According to DFT (r2SCAN), S on O's site in HfZrO4 in Pc (on the O site with 2 Hf + 2 Zr neighbours at a mean 2.19 Å, net spin 1 μB at charge +5 and 0 μB at charge +4, in a metastable form at charge +4) (remark: it has rearranged away from the named sites; one charge is never the lowest (negative U); an unsure charge correction; a lower structure may be missing; such energies were too low in their lab check) has a vertical emission energy if radiative (electron capture at charge +5) of 1.97 eV.
According to DFT (r2SCAN), In at an Ru site in a-Ru₈₀P₂₀ (sample mean, one value per site) (remark: a learned potential made the glass) has a Bader charge of In of 0.66 e, a Bader volume of In of 14.1 Å³, a magnetic moment of In of 0 μB and a distance from In to its nearest atom of 2.64 Å.